{"compound": "a-InGaZnO (In:Ga:Zn = 1:1:4) with one O atom replaced by N", "system": "O site with Ga–O = 1.84 Å, Zn–O = 1.99, 2.25 Å and In–O = 2.18 Å before defect formation", "method": "DD-PBE0", "remark": "a learned potential made the glass; not checked against measurements, and a related check on crystals missed; a single hole may be bound too weakly; one site in one model", "effective U parameter (correlation energy) [eV]": 0.33}
{"compound": "the gas-phase dissociative ionization e⁻ + HfCl4(AsH3) → HfCl3(AsH3)⁺ + Cl + 2 e⁻", "method": "PBE0-D3(BJ)//ωB97X-D3(BJ)", "remark": "not checked against measurements", "thermochemical threshold at 0 K [eV]": 11.18}
{"compound": "Ti(HCl)(NH2)Cl2 adsorbed on N/Ti-terminated TiN(100)", "method": "RPBE//rev-vdW-DF2", "remark": "the same calculation in rev-vdW-DF2 missed its lab check", "formation energy relative to Ti(s), HCl(g), NH₃(g) and H₂(g) [eV]": -3.88}
{"compound": "Mo(C₆H₆)(CO)₂* → Mo(C₆H₆)(CO)* + CO* on Mo(110)", "method": "harmonic transition-state theory on rev-vdW-DF2", "remark": "this method missed its lab check on barriers; the saddle has no imaginary mode on a rigid slab; the barrier may be too low, as DFT didn't follow the whole path", "log10 k_fwd (s⁻¹) at 200 °C": 6.5, "log10 k_fwd (s⁻¹) at 300 °C": 7.6, "log10 k_fwd (s⁻¹) at 400 °C": 8.4}
{"compound": "gas-phase dissociation i-C3F7CN → i-C3F7 + CN", "system": "parent molecule: heptafluoroisobutyronitrile", "method": "PBE0-D3(BJ)//ωB97X-D3(BJ)", "remark": "not checked against measurements", "D_0 [eV]": 4.68}
{"compound": "a-Si₃N₄ slab terminated by NH₂ (4.3 nm⁻²) and NH (4.3 nm⁻²)", "system": "reaction N-H* + Hf(NMe2)4 → N-Hf(NMe2)3* + HNMe2 (Hf(NMe2)4 = tetrakis(dimethylamido)hafnium) at a full inhibitor layer of acetylacetone (enol) (bound by Hacac + NH2* → C5H7O2* + NH3; 3.4 per nm²), less one molecule per cell,, lateral cell area 1.16 nm², under 10 Pa of gas", "method": "transition-state theory on r2SCAN+rVV10", "remark": "not checked against measurements; its edge-sharing tetrahedra may be unusually reactive; one patch of a glass that a learned potential made; the slab has a lower form; with estimated vibrations", "Arrhenius activation energy of the surface reaction starting from the adsorbed state at 250 °C [eV]": 2.21, "log10 of the prefactor of the reaction from the adsorbed state in s⁻¹ at 250 °C": 13.1, "log10 of the surface reaction rate constant relative to the adsorbed state, k in s⁻¹, T = 250 °C": -8.2, "log kb (base 10, backward reaction, s⁻¹) at 250 °C": 9.4, "lg of the reactive collision probability at the surface at 250 °C": -21.9}
{"compound": "Pca21-phase HfO₂ doped with 6.25% La and 3.12% Si (cation-site basis) and containing 1.56% compensating O vacancies (O-site basis)", "system": "stress-free, one Hf₂₉La₂SiO₆₃ SQS, monodomain, 1 = long axis, 3 = polarization direction with fluorite as the nonpolar reference", "method": "r2SCAN+rVV10", "remark": "not checked against measurements; a more distorted form of the stress-free polar phase is lower", "C44 [GPa]": 85, "C55 [GPa]": 76, "C66 [GPa]": 111}
{"compound": "single Ni atom adsorbed on clean GaN(101̄0)", "method": "r2SCAN+rVV10", "remark": "functionals disagree on its spin", "d(ad–N), shortest, most stable site [Å]": 1.84, "vertical distance above the outermost atom of the clean surface, at the minimum-energy site [Å]": 1.44, "q_Bader at the most stable adsorption site [e]": 0.22, "adatom spin moment magnitude (Hirshfeld) at the preferred adsorption site [μ_B]": 0.33}
{"compound": "wurtzite AlN", "system": "aluminum-site lithium (LiAl), charge state -2, free-carrier scattering neglected, defect concentration 1 × 10²⁰ cm⁻³, directionally averaged", "method": "HSE06 (partly with r2SCAN force constants) + T-matrix and Boltzmann transport", "remark": "the same calculation in r2SCAN missed its lab check on dopants that give free carriers; the defect's scattering is probably a little low", "LTC at 300 K with the defect modelled solely by changes in interatomic force constants [W/m-K]": 190}
{"compound": "NbC", "space_group": "Fm3̄m", "system": "cleavage along the (211) plane, a cut that shares one atomic plane's atoms between the two sides, with C outermost on one side and Nb on the other", "method": "r2SCAN", "remark": "not checked against measurements; may depend on the slab's thickness; r2SCAN probably overstates the clean faces' magnetism", "relaxed work of separation W_sep in the 1×1 surface cell (both surfaces combined) [J m-2]": 5.75}
{"compound": "t-ZrO₂:Sc (P42/nmc) with 6.25% Sc on the cation sublattice and 1.56% charge-compensating V_O on the O sublattice", "system": "epitaxially strained to the (111) plane of the polar phase at +1% biaxial strain, in its own lowest-energy orientation, single Zr₃₀Sc₂O₆₃ SQS", "method": "HSE06 on r2SCAN+rVV10 geometries", "remark": "not checked against measurements", "HOMO offset relative to the polar Pca2_1 film, with levels aligned at the anions [eV]": -0.17, "conduction-band offset relative to the polar Pca21 film (anion-aligned) [eV]": 0.44}
{"compound": "Mo₂C", "space_group": "Pbcn", "system": "carbon-site nickel (NiC)", "method": "PBEsol on r2SCAN geometries", "remark": "not checked against measurements", "solution energy of Ni relative to bulk Ni and diamond [eV]": 3.94}
{"compound": "H/Si₀.₅Ge₀.₅(100)-(2×1) (two H per dimer, one on each atom)", "system": "reaction Ge-H* + Ru(tmm)(CO)3 → Ge-Ru(CO)3(tmm·H)* (Ru(tmm)(CO)3 = tricarbonyl(trimethylenemethane)ruthenium), 1.22 nm² surface unit cell", "method": "HSE06-D3(BJ)//r2SCAN+rVV10", "remark": "r2SCAN+rVV10 missed its lab check on barriers; from a constrained structure, not a true saddle; one random arrangement of the alloy", "activation barrier from the adsorbed state [eV]": 1.37, "ETS relative to the separated reactants [eV]": 0.82}
{"compound": "pair of adjacent Se vacancies in the same atomic plane of a freestanding 2H-MoSe₂ monolayer", "method": "r2SCAN+rVV10", "remark": "not checked against measurements", "formation energy in the neutral charge state (μ_Se from bulk Se) [eV]": 5.63, "formation energy of the neutral defect under Mo-rich conditions [eV]": 3.58, "formation energy of the neutral defect under Se-rich conditions [eV]": 5.63}
{"compound": "baddeleyite-type HfO₂", "system": "zirconium–vacancy defect pair (ZrHf–VO), on O bonded to 3 Hf at 2.08 Å on average, magnetization 0 μB per cell at charge +2 and 1 μB per cell at charge +1", "method": "HISS", "mass-weighted structural difference ΔQ = (Σ mi ΔR_i²)^½ between charge states +2 and +1 [amu^½ Å]": 3.23, "largest shift in atomic position between the relaxed +2 and +1 charge states [Å]": 0.21}
{"compound": "gaseous SnF4(NH3)", "system": "name: amminetetrafluorotin", "method": "ωB97M-V//ωB97X-D3(BJ)", "proportion of Sn 5s character in the extra electron's orbital in the optimised anion structure [%]": 41, "proportion of F 2p character in the extra electron's orbital in the optimised anion structure [%]": 27, "proportion of Sn 5p character in the extra electron's orbital in the optimised anion structure [%]": 19, "proportion of N 2p character in the extra electron's orbital in the optimised anion structure [%]": 4, "proportion of the added electron's orbital lying outside the occupied shells of the free atoms at the optimized anion geometry [%]": 5, "RMS radius of the excess-electron orbital in the relaxed anion [Å]": 1.9}